DFT results

1. c-BN, point defect Co_i: r2SCAN shortest Co–B bond length, q = +3 1.84 Å, shortest Co–B bond length, q = +2 1.79 Å, shortest Co–B bond length, q = +1 1.74 Å, shortest Co–N bond length, q = 0 1.76 Å, shortest Co–N bond length, q = -1 1.69 Å